First-principles data

1. monoclinic Ga2O3, C substitutional on O next to a Sn substitutional on Ga (C(O)–Sn(Ga)), q = -1, 4-coordinate O and 6-coordinate Ga sites, point group C1: PBEsol at r2SCAN's lattice average C–Ga bond length over 2 bonds to the defect C 1.904 Å